Calculations on the reaction SiH3CH3(g) → SiH3* + CH3* (dissociative adsorption) at the two atoms of one dimer (bare Si and bare Si) on otherwise H-covered Si(001) with a (2×1) reconstruction (2.36 nm² slab cell) with transition-state theory on r2SCAN+rVV10 (remark: this method missed its lab check on barriers) yield a log10(k/s⁻¹) from the adsorbed state at 800 °C of 6.8 and a log10(k/s⁻¹) from the adsorbed state at 1000 °C of 7.7.